At the PBEsol level, the band of the O-H stretch of weakly hydrogen-bonded OH bonded to Si (the higher in wavenumber of 2 such; 4 modes per cell) at the reacting site after the step O-MoOCl3* + H2O → O-MoOCl2(OH)* + HCl (earlier: MoOCl4 binds at O-H and loses Cl as HCl) on α-cristobalite SiO2(101) surface with 4.9 single silanol groups per nm² (computational cell 1.6 nm² in area) (remark: not checked against measurements; the product may have lower forms; rough, from few k-points) shows an IR band intensity per simulation cell (sum over both field directions parallel to the surface) of 1800 km/mol.